GdPd2Si (100) in Pnma, t_film = 3.7 Å by DFT (r2SCAN) => density of states N(E) averaged over approximately EF ± 0.2 eV 0.575 states/eV per atom, spin polarization around the Fermi energy 21.10 %, maximum spin magnetic moment on a single atom 7.111 μ_B
Y3RhNi in P21/m by HISS => density of states N(E) averaged over approximately EF ± 0.2 eV 0.549 states/eV per atom
Hf4SbAs2P in P-6m2, (11-20) surface, 5.6 Å film by DFT (PBEsol) => density of states N(E) averaged over approximately EF ± 0.2 eV 0.459 states/eV per atom
Sr2Cu (100) in I4/mmm, t_film = 9.5 Å by mBEEF => density of states N(E) averaged over approximately EF ± 0.2 eV 0.938 states/eV per atom
AgSn2Sb (11-20) in R-3m, t_film = 8.4 Å by DFT (r2SCAN) (remark: doubtful) => density of states N(E) averaged over approximately EF ± 0.2 eV 0.463 states/eV per atom
V5W4Cr in P4/mmm, (110) surface, 8.5 Å film by hybrid DFT (HSE06) => density of states N(E) averaged over approximately EF ± 0.2 eV 0.659 states/eV per atom
Mg5Pd4Sn in P4/mmm, (110) surface, 6.6 Å film by DFT (r2SCAN) => density of states N(E) averaged over approximately EF ± 0.2 eV 0.410 states/eV per atom
MgY2Sc in P4mm, (110) surface, 9.9 Å film by DFT (r2SCAN) => density of states N(E) averaged over approximately EF ± 0.2 eV 1.559 states/eV per atom